Computed values

According to r2SCAN ΔSCF on r2SCAN+rVV10 geometries, a surface Mo atom (bonded to 10 Mo, and to C of the adsorbate; 0.1 Å above the adsorbate-free surface's top heavy atom; one of 2 alike) beside reacted CO2 (split into O (on Mo) and CO (on Mo)) on Mo(110) (clean surface) (coverage 0.89 per nm²) (remark: other products may be lower) has a Mo 3d5/2 binding energy (referenced to the Fermi level, calibrated to one measured line) of 227.76 eV, a XPS chemical shift of Mo 3d5/2 from the substrate component of -0.13 eV, an initial-state component of the Mo 3d5/2 binding energy shift with respect to the substrate line of -0.11 eV and a Mo 3d5/2 final-state shift vs. the substrate line of -0.02 eV.